First-principles data

r2SCAN run on Ba2PdPtAu6 (space group C2/m, #12) finished: principal EFG component V_zz at the Ba site = 4.43 ×10²¹ V/m², electric field gradient asymmetry η at the barium nucleus = 0.94, magnitude of C_Q(Ba) = 25.3 MHz, highest Ba NQR frequency = 14.4 MHz, principal EFG component V_zz at the Pd site = -9.50 ×10²¹ V/m², electric field gradient asymmetry η at the palladium nucleus = 0.42
r2SCAN run on KZnScS3 (space group Cmcm, #63) finished: principal EFG component V_zz at the K site = 0.78 ×10²¹ V/m², electric field gradient asymmetry η at the potassium nucleus = 0.49, magnitude of C_Q(K) = 1.14 MHz, highest K NQR frequency = 0.594 MHz, principal EFG component V_zz at the Zn site = -3.44 ×10²¹ V/m², electric field gradient asymmetry η at the zinc nucleus = 0.21
r2SCAN run on Y2RuGaC (space group P4/mmm, #123) finished: principal EFG component V_zz at the Ga site = -4.67 ×10²¹ V/m², electric field gradient asymmetry η at the gallium nucleus = 0.00, magnitude of C_Q(Ga) = 19.3 MHz, highest Ga NQR frequency = 9.65 MHz, principal EFG component V_zz at the C site = -3.24 ×10²¹ V/m², electric field gradient asymmetry η at the carbon nucleus = 0.00
r2SCAN run on K2MgB4N4H20 (space group I41/a, #88) finished: principal EFG component V_zz at the N site = -6.48 ×10²¹ V/m², electric field gradient asymmetry η at the nitrogen nucleus = 0.46, magnitude of C_Q(N) = 3.20 MHz, highest N NQR frequency = 2.77 MHz
r2SCAN+rVV10 run on PbGe2I6 (space group R-3m, #166) finished: principal EFG component V_zz at the Pb site = -1.38 ×10²¹ V/m², electric field gradient asymmetry η at the lead nucleus = 0.00, principal EFG component V_zz at the Ge site = 0.44 ×10²¹ V/m², electric field gradient asymmetry η at the germanium nucleus = 0.00, magnitude of C_Q(Ge) = 2.11 MHz, highest Ge NQR frequency = 0.351 MHz
r2SCAN+U+rVV10 run on Cs4FeSbCl12 (space group P4/mmm) finished: principal EFG component V_zz at the Cs site = -3.36 ×10²¹ V/m², electric field gradient asymmetry η at the cesium nucleus = 0.41, magnitude of C_Q(Cs) = 0.279 MHz, highest Cs NQR frequency = 0.059 MHz, principal EFG component V_zz at the Fe site = 0.60 ×10²¹ V/m², electric field gradient asymmetry η at the iron nucleus = 0.00
r2SCAN run on WFe4Pd (space group F-43m, #216) finished: principal EFG component V_zz at the W site = 0.00 ×10²¹ V/m², principal EFG component V_zz at the Fe site = -7.09 ×10²¹ V/m², electric field gradient asymmetry η at the iron nucleus = 0.00, principal EFG component V_zz at the Pd site = 0.00 ×10²¹ V/m²
r2SCAN run on NbPt2Cu (space group Pmmn, #59) finished: principal EFG component V_zz at the Nb site = 2.04 ×10²¹ V/m², electric field gradient asymmetry η at the niobium nucleus = 0.40, magnitude of C_Q(Nb) = 15.8 MHz, highest Nb NQR frequency = 2.60 MHz, principal EFG component V_zz at the Cu site = 2.18 ×10²¹ V/m², electric field gradient asymmetry η at the copper nucleus = 0.51
r2SCAN run on SrCu4Ga6 (space group P-6m2, #187) finished: principal EFG component V_zz at the Sr site = -2.58 ×10²¹ V/m², electric field gradient asymmetry η at the strontium nucleus = 0.00, magnitude of C_Q(Sr) = 19.1 MHz, highest Sr NQR frequency = 3.18 MHz
r2SCAN+rVV10 run on KIn5I6 (space group C2/m, #12) finished: principal EFG component V_zz at the K site = 0.014 ×10²¹ V/m², electric field gradient asymmetry η at the potassium nucleus = 0.50, magnitude of C_Q(K) = 0.020 MHz, highest K NQR frequency = 0.010 MHz
r2SCAN+rVV10 run on GeSiAsP (space group P3m1, #156) finished: principal EFG component V_zz at the Ge site = -3.62 ×10²¹ V/m², electric field gradient asymmetry η at the germanium nucleus = 0.00, magnitude of C_Q(Ge) = 17.2 MHz, highest Ge NQR frequency = 2.86 MHz, principal EFG component V_zz at the Si site = -1.22 ×10²¹ V/m², electric field gradient asymmetry η at the silicon nucleus = 0.00
r2SCAN run on Li2CuBr2Cl (space group Cmc21, #36) finished: principal EFG component V_zz at the Cl site = 4.87 ×10²¹ V/m², electric field gradient asymmetry η at the chlorine nucleus = 0.76, magnitude of C_Q(Cl) = 9.63 MHz, highest Cl NQR frequency = 5.25 MHz
r2SCAN run on La2ScHfP4 (space group P2/m, #10) finished: principal EFG component V_zz at the Sc site = 0.44 ×10²¹ V/m², electric field gradient asymmetry η at the scandium nucleus = 0.58, magnitude of C_Q(Sc) = 2.32 MHz, highest Sc NQR frequency = 0.480 MHz, principal EFG component V_zz at the Hf site = 2.75 ×10²¹ V/m², electric field gradient asymmetry η at the hafnium nucleus = 0.89
r2SCAN+rVV10 run on BaAsS3 (space group P21/c) finished: principal EFG component V_zz at the Ba site = -4.72 ×10²¹ V/m², electric field gradient asymmetry η at the barium nucleus = 0.18, magnitude of C_Q(Ba) = 27.0 MHz, highest Ba NQR frequency = 13.5 MHz, principal EFG component V_zz at the As site = 1.27 ×10²¹ V/m², electric field gradient asymmetry η at the arsenic nucleus = 0.41
r2SCAN run on BaMgZn2Al (space group I4mm, #107) finished: principal EFG component V_zz at the Ba site = 1.27 ×10²¹ V/m², electric field gradient asymmetry η at the barium nucleus = 0.00, magnitude of C_Q(Ba) = 7.24 MHz, highest Ba NQR frequency = 3.62 MHz, principal EFG component V_zz at the Mg site = -0.31 ×10²¹ V/m², electric field gradient asymmetry η at the magnesium nucleus = 0.00
r2SCAN+U run on Cs2Cr(SO4)2·6H2O (space group P21/c) finished: principal EFG component V_zz at the Cs site = 2.48 ×10²¹ V/m², electric field gradient asymmetry η at the cesium nucleus = 0.48, magnitude of C_Q(Cs) = 0.205 MHz, highest Cs NQR frequency = 0.043 MHz, principal EFG component V_zz at the Cr site = -5.79 ×10²¹ V/m², electric field gradient asymmetry η at the chromium nucleus = 0.25
r2SCAN run on CaIrAl5 (space group P4/mmm, #123) finished: principal EFG component V_zz at the Ca site = 0.04 ×10²¹ V/m²
r2SCAN+rVV10 run on Rb2KBi2 (space group C2/c) finished: principal EFG component V_zz at the Rb site = 2.17 ×10²¹ V/m², electric field gradient asymmetry η at the rubidium nucleus = 0.14, magnitude of C_Q(Rb) = 7.02 MHz, highest Rb NQR frequency = 3.52 MHz, principal EFG component V_zz at the K site = -1.03 ×10²¹ V/m², electric field gradient asymmetry η at the potassium nucleus = 0.18
r2SCAN run on Sc4SiTe3 (space group P2/c) finished: principal EFG component V_zz at the Si site = 0.45 ×10²¹ V/m², electric field gradient asymmetry η at the silicon nucleus = 0.22
r2SCAN+rVV10 run on K2CaMgAs2 (space group P-4m2) finished: principal EFG component V_zz at the K site = 0.38 ×10²¹ V/m², electric field gradient asymmetry η at the potassium nucleus = 0.30, magnitude of C_Q(K) = 0.552 MHz, highest K NQR frequency = 0.280 MHz, principal EFG component V_zz at the Ca site = 1.19 ×10²¹ V/m², electric field gradient asymmetry η at the calcium nucleus = 0.00
r2SCAN+rVV10 run on Cs3SnS3 (space group C2/c, #15) finished: principal EFG component V_zz at the Sn site = -4.26 ×10²¹ V/m², electric field gradient asymmetry η at the tin nucleus = 0.50
r2SCAN run on La2SF4 (space group R-3m, #166) finished: principal EFG component V_zz at the La site = 7.71 ×10²¹ V/m², electric field gradient asymmetry η at the lanthanum nucleus = 0.00, magnitude of C_Q(La) = 38.4 MHz, highest La NQR frequency = 8.23 MHz, principal EFG component V_zz at the S site = -1.27 ×10²¹ V/m², electric field gradient asymmetry η at the sulfur nucleus = 0.00
r2SCAN run on Cd2ZnS3 (space group Imm2, #44) finished: principal EFG component V_zz at the Cd site = -1.49 ×10²¹ V/m², electric field gradient asymmetry η at the cadmium nucleus = 0.23, principal EFG component V_zz at the Zn site = -1.07 ×10²¹ V/m², electric field gradient asymmetry η at the zinc nucleus = 0.94, magnitude of C_Q(Zn) = 3.16 MHz, highest Zn NQR frequency = 0.842 MHz
r2SCAN run on Ca2MgPt2 (space group C2/c, #15) finished: principal EFG component V_zz at the Ca site = 2.84 ×10²¹ V/m², electric field gradient asymmetry η at the calcium nucleus = 0.72, magnitude of C_Q(Ca) = 2.80 MHz, highest Ca NQR frequency = 0.568 MHz, principal EFG component V_zz at the Mg site = -2.66 ×10²¹ V/m², electric field gradient asymmetry η at the magnesium nucleus = 0.33